{"compound": "hexagonal HfTa₂AlC₂", "space_group": "#194", "system": "B-on-C substitution, 1 in 16", "method": "r2SCAN", "substitution energy [eV]": 0.66}
{"compound": "Hf₂TiSe₂Te₄", "system": "neutral antisite Ti on the Te sublattice (next to 3 Hf) in a sheet, 27-atom cell, from the pure elements", "method": "PBEsol", "defect formation energy [eV]": 3.36}
{"compound": "orthorhombic Hf₅Co₂Sb", "space_group": "#69", "method": "r2SCAN", "density of states within about 0.4 eV of the Fermi level [states/eV per atom]": 0.911}
{"compound": "tetragonal SrAu₅Zn", "space_group": "#119", "system": "(1 0 0)-oriented surface, 10.7 Å film", "method": "r2SCAN-L", "remark": "doubtful", "density of states within about 0.2 eV of the Fermi level [states/eV per atom]": 0.304}